DFT results

volume diffusion of O in BCC Ta; PBEsol (remark: the same calculation in r2SCAN missed its lab check); energy of the substitutional O above the most stable state of O there: 2.11 eV; energy of the interstitial O above the most stable state of O there: 0.00 eV
diffusion of oxygen in bulk iridium; r2SCAN (remark: this method missed its lab check); energy of the substitutional O above the most stable state of O there: 0.00 eV; energy of the interstitial O above the most stable state of O there: 0.30 eV